Computed values

## Ge2Ni3PdSi2 (No. 6), at 2.5 GPa
LAK results
calculated band gap: 0.00 eV